First-principles data

[RPBE on r²SCAN+rVV10 geometries] single Rh adatom on a free-standing h-BN monolayer containing a divacancy (remark: the same calculation in r2SCAN+rVV10 missed its lab check): binding energy at the global-minimum site with respect to the free atom, positive if bound = 6.88 eV, E_TS − E_free atom for penetration through the sheet = -6.08 eV, energy at the global minimum site vs. adatom on the pristine sheet = -6.29 eV, energy at the through-sheet saddle point with respect to an adatom on the defect-free sheet = -5.49 eV
[ωB97X-D3(BJ)] gaseous SnCpMe3⁻, doublet, rearranged, anion of: (cyclopentadienyl)trimethyltin: d_min(Sn–C) = 2.158 Å
[r²SCAN with a full core hole] a-InGaZnO4 obtained at a quenching rate of 270 K ps⁻¹, O atom (of a hydroxyl; neighbours Zn at 1.86 Å (which has 3 O), Zn at 1.96 Å (5 O); H at 0.983 Å; 0.98 Å from the defect) at interstitial H (charge +1; as a hydroxyl; nearest metals Zn at 2.3 Å, Zn at 2.4 Å, Ga at 2.5 Å, Ga at 2.8 Å and In at 3.2 Å), spectral broadening 1 eV, measured ZnO peak used as the energy calibration standard (remark: not checked against measurements; a learned potential made the glass): σ_peak (O K-edge absorption, 1st of 3 peaks) = 1.41 Mb, peak absorption cross section at the oxygen K edge (2nd peak out of 3) = 0.92 Mb, σ_peak (O K-edge XAS, peak 3 of 3) = 0.43 Mb
[ωB97M-V//ωB97X-D3(BJ)] gaseous CoO(OH)2, name: dihydroxooxocobalt: energy change on structural relaxation of the anion after vertical electron attachment = -0.94 eV
[LDA] uncharged 180° domain wall in an NbOI2-type monolayer of NbOBr2, at +4% strain along the metal-oxygen chain axis with the other axis held, started between two pairs of chains, two walls per 4 cells (remark: not checked against measurements; the wall may be at a saddle, and functionals differ widely): domain-wall energy per unit length (negative when stripes are favoured) = 0.87 meV/Å, wall width (from the steepest gradient between rows) = 3.9 Å, peak polar displacement between the walls normalised to that of the uniformly polarised layer = 1
[transition-state theory on r²SCAN+rVV10 (no better than guessing on published processes)] bare W(110) against amorphous Si3N4 having 4.3 NH2 and 4.3 NH sites per nm², initial uptake of HfCl4 after the inhibitor dichlorodimethylsilane (100 Pa; a layer with a one-molecule gap in each cell wherever it stays), at 10 Pa precursor (remark: this method missed its lab check on sticking probabilities; first steps on ideal surfaces, not a film's selectivity; one patch of a glass that a learned potential made; the slab has a lower form; this approach missed its lab check on selectivity; uptake on Si3N4 is rough; uptake on W(110) may be too high): log10(R_W(110)/R_Si3N4) for uptake at 150 °C = 0.0, log10(R_W(110)/R_Si3N4) for uptake at 350 °C = 1.6
[r²SCAN + T-matrix and Boltzmann transport] β-Ga2O3 [C2/m], vacancy on O's site, fourfold O site, neutral, 1e20 defects/cm³, averaged over directions (remark: this method missed its lab check; a lower structure may have been missed; this charge state may not be the stable one): phonon thermal conductivity at 300 K with mean free paths limited to 20 nm by boundary scattering = 5.37 W/m·K, phonon thermal conductivity at 300 K with mean free paths limited to 100 nm by boundary scattering = 8.28 W/m·K, phonon thermal conductivity at 300 K with mean free paths limited to 1000 nm by boundary scattering = 12.3 W/m·K
[transition-state theory on HSE06-D3(BJ)//r²SCAN+rVV10] amorphous Si3N4 with 4.3×10¹⁴ cm⁻² NH2 and 4.3×10¹⁴ cm⁻² NH, reaction [C2H3O2]* + Ru(dmbd)(CO)3 → [C2H3O2]Ru(dmbd)(CO)2* + CO (Ru(dmbd)(CO)3 = tricarbonyl(2,3-dimethylbutadiene)ruthenium) at a full inhibitor layer of acetic acid (bound by AcOH + NH2* → C2H3O2* + NH3; 4.3 per nm²), in-plane cell area 1.16 nm², pressure of the gas 10 Pa (remark: not checked against measurements; a spectator ligand has slipped on or left its metal; from a constrained structure, not a true saddle; its edge-sharing tetrahedra may be unusually reactive; one patch of a glass that a learned potential made; the slab has a lower form; the true top may be higher; with estimated vibrations): lg(r_net / s⁻¹) per site, competing pathways excluded, T = 150 °C = -19.8, lg(r_net / s⁻¹) per site, competing pathways excluded, T = 250 °C = -16.7, lg(r_net / s⁻¹) per site, competing pathways excluded, T = 350 °C = -14.5
[HSE06] m-HfO2, Cu substituting for Hf (Cu(Hf)), charge +1, spin 1, about C1 symmetry, nucleus: Cu with 4 O at 1.80 to 1.84 Å, part of the defect, 1.84 Å from the atom with the most spin (remark: transition-metal guests' couplings missed their lab check; a lower, rearranged state exists; the ground state is unsure): ⁶³Cu HFC principal component of least magnitude = -31.1 MHz, principal copper-63 hyperfine component of intermediate magnitude = -50.7 MHz, largest-magnitude principal value of the ⁶³Cu hyperfine tensor = -65.1 MHz, core-polarization contribution to the isotropic hyperfine coupling constant of ⁶³Cu = -1.74 MHz
[rev-vdW-DF2] reaction TaCp(CO)4(g) + 2 SiH4(g) → TaSi2(s) + 5/2 C2H2(g) + 4 CO(g) + 4 H2(g) (remark: this method missed its lab check, putting depositions too far uphill): reaction energy without zero-point or thermal corrections = 7.50 eV, Δ_rG at 200 °C, p_i = 1 bar for every gas = 1.98 eV, Δ_rG at 300 °C, p_i = 1 bar for every gas = 0.95 eV, Δ_rG at 400 °C, p_i = 1 bar for every gas = -0.09 eV
[B2GP-PLYP-D3(BJ)//ωB97X-D3(BJ)] gas-phase DEA reaction GeCl3(OH) + e⁻ → GeCl2(OH)⁻ + Cl (remark: not checked against measurements): E_th (thermochemical, 0 K) = 0.36 eV
[a collision-limit estimate on ωB97M(2)//PBE0-D3(BJ)] gas-phase reaction Zr(OH)2 → Zr(OH) + OH (remark: not checked against measurements; a ground state's spin is unsure): log10 k_∞ (s⁻¹), upper bound, 200 °C = -41.5, log10 k_∞ (s⁻¹), upper bound, 300 °C = -31.3, log10 k_∞ (s⁻¹), upper bound, 400 °C = -24.1
[LDA] tetragonal (P42/nmc) HfO2 with Mg on 3.12% of the cation sites and compensating vacancies on 1.56% of the O sites, clamped to the polar phase's (111) plane at +3% biaxial strain, in its own lowest orientation, one quasi-random Hf31MgO63 cell (remark: the same calculation in r2SCAN+rVV10 missed its lab check; the tetragonal cell is distorted, and is tetragonal only on average): mean static dielectric constant at fixed strain = 31.3, static permittivity normal to the film at fixed strain, with its fourfold axis at about 55° to the film's normal = 22.4, smallest principal value of ε_r^S (static) = 18.2, intermediate principal component of the static permittivity tensor (clamped) = 25.0, largest principal static ε_r at constant strain = 50.8
[RPBE on r²SCAN geometries] intermetallic Al3Sc [Pm-3m, No. 221], Li substituting for Sc (Li(Sc)) (remark: not checked against measurements): Li impurity formation energy, referenced to bulk Li and bulk Sc = 1.47 eV
[PBE0-D3(BJ)] gas-phase reaction SiF3CH3 → CH3F + SiF2 (remark: not checked against measurements): molar reaction enthalpy at 298 K = 402.3 kJ/mol, ΔS_reaction (T = 298 K, P = 1 bar) = 165 J/(mol K)
[scalar-relativistic Hartree-Fock] C–Ar pair (neutral atoms, isolated), state: lowest found, energy reference: free atoms (remark: not checked against measurements): interatomic potential energy U(r) at r = 0.35 Å = 771.7 eV, interatomic potential energy U(r) at r = 0.4 Å = 555.1 eV, interatomic potential energy U(r) at r = 0.45 Å = 414.0 eV, interatomic potential energy U(r) at r = 0.5 Å = 319.2 eV, interatomic potential energy U(r) at r = 0.6 Å = 201.7 eV, interatomic potential energy U(r) at r = 0.7 Å = 126.2 eV